* cubic Al7Ga [Fm-3m]: rVV10 (remark: doubtful: it includes the strain energy of another functional's geometry) energy of formation 0.0 eV per atom
* CuPt-ordered InGaSb2 [R3m]: vdW-DF-cx (remark: doubtful: it includes the strain energy of another functional's geometry) energy of formation -0.1 eV per atom
* monoclinic Mo2CoPtSi8 [P2/m]: r2SCAN (remark: doubtful: it includes the strain energy of another functional's geometry) energy of formation -0.2 eV per atom
* monoclinic MgCd2Zn3O6 [Cm]: PBEsol (remark: doubtful: it includes the strain energy of another functional's geometry) energy of formation -1.5 eV per atom
* rhombohedral TaTiSi2 [R-3m]: PBEsol energy of formation -0.3 eV per atom
* monoclinic LaLu5Al2O12 [Cm]: PBEsol energy of formation -3.5 eV per atom
* rhombohedral Pb7S6Se [R-3m]: SCAN (remark: doubtful: it includes the strain energy of another functional's geometry) energy of formation -0.6 eV per atom
* cubic SnGe3Se4 [Pm-3m]: optB88-vdW energy of formation -0.3 eV per atom
* rhombohedral GaP [R-3m]: LDA energy of formation -0.3 eV per atom [experimental value: GaP (F-43m): formation enthalpy -24 kcal/mol (298 K)]
* GaInAlN3 [C2/m]: PBEsol energy of formation -0.4 eV per atom
* monoclinic Al2In2GaAs2Sb3 [Pm]: revTPSS (remark: doubtful: it includes the strain energy of another functional's geometry) energy of formation -0.1 eV per atom
* monoclinic BiSb3Se3Te3 [Cm], isolated sheet, 1 layer thick: PET-OMat-S+D3(BJ) (machine-learned potential) energy of formation -0.2 eV per atom